Simulation summary

GGA-PBEsol gives trigonal CdZn₅SSe₅ (P3m1, #156) (-0.8% axial strain in the [112̄0] direction) a mean electron mass of 0.10 m_e. GGA-PBEsol gives HfSi2O6 (C222) (at 5 GPa) a mean electron mass of 0.56 m_e. PBEsol+D3(BJ) gives trigonal AlAsSiS (P3m1, #156) (+1% equibiaxial strain in (0001)) a mean electron mass of 0.42 m_e. GGA-PBEsol predicts that rhombohedral ZnH₁₂TeO₉ (R3, #146) (external pressure of 3 GPa) has a mean electron mass of 1.63 m_e. HSE gives monoclinic BaTa₂Se₂S₄ (Cm, #8) a mean electron mass of 0.91 m_e. MGGAC gives monoclinic K₂Se₅ (C2/m, #12) (external pressure of 2 GPa) a mean electron mass of 0.46 m_e. r²SCAN gives orthorhombic TeSeO₄ (Ima2, #46) (-3% equibiaxial strain in (100)) a mean electron mass of 0.46 m_e. GGA-PBEsol predicts that Ba2TlVO6 (R-3) has a mean electron mass of 0.37 m_e.